Computed values

formula, symmetry, system, method, remark, result
tetragonal Gd2MoO2, I4/mmm, -1% [001] uniaxial strain, r²SCAN, -, "near-Fermi-level density of states (DOS, window half-width ≈ 0.2 eV) 0.123 states/eV per atom; spin polarization around the Fermi energy -42.24 %; largest atomic spin magnetic moment 6.783 μ_B"
KScRu2O6, P4/mmm, at 6 GPa, rSCAN, -, "near-Fermi-level density of states (DOS, window half-width ≈ 0.2 eV) 0.538 states/eV per atom"
orthorhombic LuCo, Cmcm, -, PBEsol+SOC, "doubtful: the average over energy may be far from the value at the Fermi level itself, and can even change the other way", "near-Fermi-level density of states (DOS, window half-width ≈ 0.2 eV) 0.964 states/eV per atom"
triclinic Zr6RuSe, P-1, -, SOGGA, -, "near-Fermi-level density of states (DOS, window half-width ≈ 0.2 eV) 0.769 states/eV per atom"
Ca2Ag, P-62m, -, r2SCAN-L, doubtful, "near-Fermi-level density of states (DOS, window half-width ≈ 0.2 eV) 0.672 states/eV per atom"
orthorhombic HfMo5, Cmmm, -, r2SCAN+rVV10, -, "near-Fermi-level density of states (DOS, window half-width ≈ 0.2 eV) 0.445 states/eV per atom"
monoclinic Pd3Si4, C2/m, "+3% (100) biaxial strain, out-of-plane dimension fixed", GGA-PBEsol, -, "near-Fermi-level density of states (DOS, window half-width ≈ 0.2 eV) 0.351 states/eV per atom; E_strain 29.30 meV per atom; avg. in-plane stress (+ = tension) 9.393 GPa"
tetragonal CoSn2, I4/mcm, -, r²SCAN, -, "near-Fermi-level density of states (DOS, window half-width ≈ 0.2 eV) 0.452 states/eV per atom"
rhombohedral FeCuSb2O6, R3, -, HLE17, "doubtful: the run may have ended in a false, metastable or unconverged electronic or spin state", "near-Fermi-level density of states (DOS, window half-width ≈ 0.2 eV) 0.708 states/eV per atom; spin polarization around the Fermi energy -14.73 %; largest atomic spin magnetic moment 2.203 μ_B"
tetragonal Ru2CoPt4Al, P4/mmm, cell parameters taken from Ru2CoPt4Cu, HISS, -, "near-Fermi-level density of states (DOS, window half-width ≈ 0.2 eV) 0.362 states/eV per atom; spin polarization around the Fermi energy 22.17 %; largest atomic spin magnetic moment 2.635 μ_B"
L10 VRh, -, -1% [100] uniaxial strain, LDA, -, "near-Fermi-level density of states (DOS, window half-width ≈ 0.2 eV) 1.057 states/eV per atom; Fermi velocity averaged over the Fermi surface 4.612 10⁵ m/s; E_strain 1.473 meV per atom; longitudinal stress in uniaxial tension (+) or compression (−) -3.927 GPa"
monoclinic Bi3Te2S2, C2/m, -, OFR2, -, "near-Fermi-level density of states (DOS, window half-width ≈ 0.2 eV) 0.408 states/eV per atom"
FeCo2Ni, I4/mmm, -, BLYP, -, "near-Fermi-level density of states (DOS, window half-width ≈ 0.2 eV) 1.028 states/eV per atom; Fermi velocity averaged over the Fermi surface 3.049 10⁵ m/s; spin polarization around the Fermi energy -71.32 %; largest atomic spin magnetic moment 2.701 μ_B"
VO2(R), -, -, vdW-DF, -, "near-Fermi-level density of states (DOS, window half-width ≈ 0.2 eV) 0.503 states/eV per atom; spin polarization around the Fermi energy 99.00 %; largest atomic spin magnetic moment 1.022 μ_B"
rhombohedral LaRu2FeO6, R3, ε_biax = -2.4% in the (0001) plane, r²SCAN, -, "near-Fermi-level density of states (DOS, window half-width ≈ 0.2 eV) 0.393 states/eV per atom; spin polarization around the Fermi energy -98.86 %; largest atomic spin magnetic moment 3.933 μ_B; E_strain 9.623 meV per atom; avg. in-plane stress (+ = tension) -5.357 GPa"
TiRh2Al5, Cm, +0.8% uniaxial strain along [001], HSE03+SOC, -, "near-Fermi-level density of states (DOS, window half-width ≈ 0.2 eV) 0.403 states/eV per atom"
rhombohedral CrFe5Pt, R3m, -, SOGGA11, -, "near-Fermi-level density of states (DOS, window half-width ≈ 0.2 eV) 1.648 states/eV per atom; spin polarization around the Fermi energy -3.87 %; largest atomic spin magnetic moment 2.478 μ_B"
cubic Cr6SnP, Pm-3, -, MS1, -, "near-Fermi-level density of states (DOS, window half-width ≈ 0.2 eV) 0.837 states/eV per atom"
monoclinic Ag8Cu, C2/m, ε_biax = +1.5% in the (100) plane, r²SCAN, -, "near-Fermi-level density of states (DOS, window half-width ≈ 0.2 eV) 0.246 states/eV per atom; E_strain 3.364 meV per atom; avg. in-plane stress (+ = tension) 2.308 GPa"
rhombohedral Y3O2, R-3m, -, OFR2, "doubtful: the average over energy may be far from the value at the Fermi level itself, and can even change the other way", "near-Fermi-level density of states (DOS, window half-width ≈ 0.2 eV) 0.782 states/eV per atom"
L12 TiIr3, Pm-3m, -, HSE06, -, "near-Fermi-level density of states (DOS, window half-width ≈ 0.2 eV) 0.486 states/eV per atom; Fermi velocity averaged over the Fermi surface 5.732 10⁵ m/s"
hexagonal Cu2Ge, P-62m, -, WC, -, "near-Fermi-level density of states (DOS, window half-width ≈ 0.2 eV) 0.288 states/eV per atom"
trigonal LaTiAl2O6, P-3m1, cell parameters taken from LaLuAl2O6, r²SCAN, -, "near-Fermi-level density of states (DOS, window half-width ≈ 0.2 eV) 0.396 states/eV per atom; spin polarization around the Fermi energy 100 %; largest atomic spin magnetic moment 0.922 μ_B"
cubic PuRh3, Pm-3m, ε_biax = +1.2% in the (111) plane, GGA-PBEsol, -, "near-Fermi-level density of states (DOS, window half-width ≈ 0.2 eV) 4.297 states/eV per atom; Fermi velocity averaged over the Fermi surface 0.979 10⁵ m/s; E_strain 4.202 meV per atom; avg. in-plane stress (+ = tension) 3.514 GPa"